Simulation summary

| formula | system | method | remark | E(s = 0.09 Å) − E_initial [meV per 4-atom cell] | E(s = 0.22 Å) − E_initial [meV per 4-atom cell] | E(s = 0.33 Å) − E_initial [meV per 4-atom cell] | E(s = 0.39 Å) − E_initial [meV per 4-atom cell] | E(s = 0.47 Å) − E_initial [meV per 4-atom cell] |
|---|---|---|---|---|---|---|---|---|
| 1L-SnS (SnS-type) | at -4% biaxial strain, uniform polarization reversal at fixed lattice, s is the path length over all atoms | r²SCAN+rVV10 | not checked against measurements | 6.5 | 28.3 | 36.0 | 35.2 | 33.5 |